Task: estimate the r2SCAN result for a slab model of the (100) surface of YMn₂GeSi (about 8 Å thick, with Cr for the outermost Mn).
Answer: net magnetization 1.29 Bohr magnetons per atom

Task: estimate the optPBE-vdW result for Y2CoNi3Si2Ge2 (I212121).
Answer: net magnetization 0.08 Bohr magnetons per atom